Computed values

trigonal Au2SbO3 (P-31m, No. 162) by r²SCAN+rVV10 -> D_calc 10.41 g/cm^3, ΔE vs. competing phases 204 meV atom⁻¹, cohesive energy (E_coh) 3.85 eV per atom, electronic density of states at the Fermi level N(EF) 0.29 per eV per atom
monoclinic CoY4Si2 (Cm, No. 8) by r2SCAN (remark: the magnetic order is undecided) -> highest magnetic moment on any atom 1.49 Bohr magnetons, saturation magnetisation μ_0M_s 0.00 T, modulus of the electron spin polarization P(EF) 0.00 %, energy of the lowest non-ferromagnetic order relative to the ferromagnetic state -1.4 meV per magnetic atom
rhombohedral IrFe3Y2 (R-3m, No. 166) by r2SCAN -> D_calc 8.69 g/cm^3, cohesive energy (E_coh) 5.23 eV per atom, electronic density of states at the Fermi level N(EF) 0.399 per eV per atom
orthorhombic NiSr3O4 (Pmmn, No. 59) by r²SCAN+U -> ΔHf -2.56 eV per atom
Cu3SiO3 (P2221) by r2SCAN -> atomic volume 13.6 Å3/atom
A15 AuTi3 by r2SCAN -> D_calc 8.59 g/cm^3, ΔE vs. competing phases -112 meV atom⁻¹, cohesive energy (E_coh) 4.76 eV per atom, electronic density of states at the Fermi level N(EF) 0.85 per eV per atom
orthorhombic CuRhRaH6 (Pmmn, No. 59) by r2SCAN -> ΔHf -0.34 eV per atom
Li3Tc4ON7 (Cmc21), no spin by r²SCANh -> ΔHf -0.58 eV per atom